Calculated properties

r2SCAN on HSE06 geometries run on HfO2 (Pca2_1, No. 29), Zr-Si pair (Zr_Hf–Si_Hf), charge +1, spin 1/2, about C1 symmetry, nucleus: Zr with 7 O at 2.00 to 2.71 Å, part of the defect, 2.71 Å from the atom with the most spin (remark: the isotropic part is numerically unsure by about 3 MHz; the electron may be partly the host's own; the isotropic part lacks core polarization; in a test radical the isotropic part was over 25% off the all-electron value) finished: isotropic hyperfine parameter a for zirconium-91 = 2.56 MHz
r2SCAN run on a-InGaZnO (In:Ga:Zn = 1:2:1), Ga atom (bonded to 5 O; 2.65 Å from the defect) at interstitial H (charge +1; as a hydroxyl; nearest metals Zn at 2.2 Å, Zn at 2.6 Å, Ga at 2.7 Å, Ga at 2.8 Å and In at 2.9 Å) (remark: such values missed their lab check; a learned potential made the glass) finished: ⁷¹Ga quadrupole coupling C_Q (eQV_zz/h) = -11.8 MHz, electric-field-gradient (EFG) asymmetry η = 0.22
optB88-vdW//rev-vdW-DF2 run on the reaction Hf(CH3)2* → Hf(CH3)* + CH3* on Si-terminated HfSi(210) (axes b < c < a) (remark: this method puts whole depositions too far uphill) finished: energy of reaction with all species adsorbed separately = 1.06 eV
r2SCAN run on Sr/Ge co-substituted wurtzite AlN with cation-site fractions of 8.33% Sr and 8.33% Ge, unstressed, one Al40Sr4Ge4N48 SQS, +P to −P along the lowest unconstrained path located, 48 f.u. switched (remark: not checked against measurements) finished: polarization switching barrier = 77.4 meV per formula unit
HSE06 on r2SCAN geometries run on amorphous oxide of In and Zn in the atomic ratio 1:2, O atom (bonded to 2 In and 2 Zn; to 2 In and 3 Zn without the defect; 3.31 Å from the defect) at an O vacancy with one H 2.4 Å away (charge -1; as H on metal; the missing O was bonded to 2 In and 2 Zn; the metals nearest to the vacant site are In at 1.8 Å, Zn at 2.2 Å, In at 2.4 Å, Zn at 2.4 Å and Zn at 3.5 Å) (remark: such values missed their lab check; a learned potential made the glass; it may ionize in a larger cell; metals trap two of the electrons, and in HSE06 such forms are almost never as stable as charge +1) finished: ¹⁷O quadrupolar coupling constant C_Q = 3.15 MHz
HSE06 run on orthorhombic Hf0.5Zr0.5O2(100)/amorphous SiO2 stack, O atom (bonded to 2 Si at 1.69 to 1.70 Å, 1 Hf at 2.52 Å and 1 Zr at 2.79 Å; 2.8 Å from the defect's centre; 0.4 Å into the amorphous SiO2 from the interface) at an O vacancy with added Cl (charge +1; 0.1 Å into the amorphous SiO2 from the interface) in a stack (remark: one small model of the interface; the alloy is an ordered stand-in) finished: IAO partial charge on O in the ground state = -0.90 e
binary-encounter-Bethe (BEB) theory on Hartree-Fock orbitals with an ωB97M-V threshold run on gaseous Ge(SiH3)2, name: bis(silyl)germanium (remark: this method missed its lab check) finished: maximum total electron ionization cross section σ_max = 13.3 Å²
ωB97M-V/SMD//B3LYP-D4 run on transition state in the aqueous cleavage of the Hf-O bond of Hf(OH)3-OAl(OH)2(H2O) (a cluster model of doped or mixed HfO2) by HCl, 3 further explicit waters, etchant at 1 mol/L, its parts already together, direct path with no adduct; at this point: Hf-Cl forms and Hf-O breaks finished: Wiberg bond index of the Hf–O bond to the leaving group = 0.12, IAO partial charge of the central Hf = 1.68 e, IAO charge q(O) of the leaving atom = -0.90 e, WBI of the forming Hf–Cl bond = 0.43